{"formula": "interface between Gd and Si(111)", "xc": "r²SCAN with HSE06 band edges", "remark": "4f levels left out", "electron Schottky barrier [eV]": 0.30, "hole Schottky barrier [eV]": 0.82, "experiment": "Gd on Si: Schottky barrier for electrons 0.37 eV (n-type Si, contact is silicide formed by reaction of the metal)"}
{"formula": "trigonal Sb2Te(0001) on a hexagonal ZnS(0001)A [4H polytype] substrate", "xc": "r²SCAN+rVV10", "smallest cross-interface atomic separation [Å]": 2.44, "interfacial dipole energy [eV]": -0.42}
{"formula": "interface between Sn4As3 and Si(111)", "xc": "DFT (r2SCAN)", "interface energy [J m⁻²]": 0.29}
{"formula": "Fd-3m Ge(110) on F-43m GaP(110)", "xc": "r²SCAN+rVV10 with dielectric-dependent hybrid r²SCAN band edges", "Ev(film) - Ev(substrate) [eV]": 1.24, "experiment": "the interface of Ge with GaP: valence band offset 0.8 eV (Ge's edge is the higher, photoemission)"}
{"formula": "P6/mmm ZrB2(0001) on P63/mmc WS2(0001)", "xc": "r²SCAN+rVV10", "smallest cross-interface atomic separation [Å]": 2.60, "interfacial dipole energy [eV]": 0.18}
{"formula": "cubic SrZrO3(110) on an α-GaF3(10-14) substrate", "xc": "r²SCAN+rVV10", "interface separation energy [J m⁻²]": 2.06, "smallest cross-interface atomic separation [Å]": 1.78, "interfacial dipole energy [eV]": -2.61}
{"formula": "interface between PtSn2 and InAs(001)", "xc": "r²SCAN with HSE06 band edges", "remark": "this method failed its lab check", "electron Schottky barrier [eV]": -0.24, "hole Schottky barrier [eV]": 0.49}
{"formula": "In(101) coating on corundum-type Ga2O3(0001)", "xc": "r²SCAN+rVV10", "interfacial separation [Å]": 2.10}